Calculated properties

With r2SCAN+rVV10, we obtain for Ag3Sc3TiTe8 [R-3m] an unenhanced Sommerfeld coefficient γ of 2.1 mJ/(mol K²). Calculations on Ca3Cu2Zn2As4 [P-3m1] with GW (G0W0@HSE06) yield a calculated band gap of 0.94 eV. Calculations on Au-197 Mossbauer data on monoclinic Au1 Bi2 K3 [C2/c, monoclinic] with r2SCAN+rVV10 yield an Au Mössbauer ΔE_Q of -5.22 mm/s, a principal component of the electric field gradient at the gold site of -48.8 ×10²¹ V/m² and an electric field gradient asymmetry η at the gold nucleus of 0.23. With DFT-r2SCAN, we obtain for orthorhombic Ag6 La1 Mg6 [Immm, orthorhombic] an electron count per formula unit in the interstitial region of 0.20.